Computed values

β-Si$_{3}$N$_{4}$(0001) surface terminated with 6.0 NH$_{2}$ and 6.0 NH per nm², band of the scissor of NH2 bonded to Si (6 modes per cell) at the reacting site before the step N-H* + HfBr4 → N-HfBr3* + HBr, 1.5 nm² cell by DFT (PBEsol) (remark: not checked against measurements; rough, from few k-points) -> integrated IR absorption intensity per cell, summed over both in-plane polarisations 41 km/mol